Simulation summary

Calculations on a neutral F vacancy in Tl2PdCuF6 [I4/mmm] (30-atom cell) with r2SCAN yield an electronic DOS in a window of about ±0.4 eV centered on the Fermi energy of 0.274 states/eV per atom.
Calculations on SrPdP [P63/mmc] with PET-MAD-S 1.6 (machine-learned potential) yield an elastic constant C44 of 32.14 GPa, a ν_VRH of 0.307, a longitudinal wave velocity of the polycrystalline aggregate of 4.611 km s⁻¹, a polycrystalline transverse sound velocity of 2.435 km s⁻¹ and a θD from the mean sound velocity of 289.4 K.
Calculations on Cu substituting for Ni (site 2 of 3) in Y2Ni4ZnAs3 [C222] (1 in 12) with r2SCAN yield an energy of substitution of 0.36 eV.
With WC, we obtain for a (100)-oriented surface of ordered InP0.2As0.8 [Imm2] (8.6 Å thin film) (remark: doubtful: it includes the strain energy of another functional's geometry) a γ_surf of 0.57 J/m2.